1. HgCuAgGeS₄ (#82), Sr-for-Ag substitution (Sr_Ag): HSE (0/1+) donor level above the valence band 1.04 eV, (0/1+) donor level below the conduction band 0.00 eV
2. WSeS (#187), W vacancy defect (Vac_W), 1d (1/3, 2/3, z) with z = 0.5: r2SCAN+rVV10 with HSE06 band edges (0/1+) donor level above the valence band 0.17 eV, (0/1+) donor level below the conduction band 1.01 eV, (1-/0) acceptor level above the valence band 0.78 eV, (1-/0) acceptor level below the conduction band 0.40 eV
3. Sr2SnO4 (Cmce), La on Sr's site: HSE (0/1+) donor level above the valence band 4.59 eV, (0/1+) donor level below the conduction band 0.02 eV
4. zinc-blende CdTe, interstitial H atom (Hᵢ): HSE (1-/1+) transition level above the valence band 1.34 eV, (1-/1+) transition level below the conduction band 0.23 eV
5. CuHg2GaS4 (I-4), F on S's site: HSE (0/1+) donor level above the valence band 0.98 eV, (0/1+) donor level below the conduction band 0.00 eV
6. YSeF (P21/m), Mg on Y's site, site 2e at 0.54 0.25 0.37: r2SCAN with HSE06 band edges (remark: further charges may be stable) (1-/0) acceptor level above the valence band 0.39 eV, (1-/0) acceptor level below the conduction band 2.67 eV
7. YAG (Y3Al5O12) (Ia-3d), Al vacancy, site 24d at 0.38 0 0.25: r2SCAN with HSE06 band edges (3-/2-) triple acceptor level above the valence band 3.00 eV, (3-/2-) triple acceptor level below the conduction band 3.25 eV
8. AlCdSbS (#160), F-for-S substitution (F_S): HSE (remark: further charges may be stable) (1-/1+) transition level above the valence band 0.99 eV, (1-/1+) transition level below the conduction band 0.05 eV